First-principles data

Task: estimate the DFT (r2SCAN) result for Hf4BN3 (Pm-3m).
Answer: surface energy of the most stable facet and termination in the N-rich limit 1.65 J/m² and Φ (lowest-energy face, lowest-energy termination, N-rich limit) 2.20 eV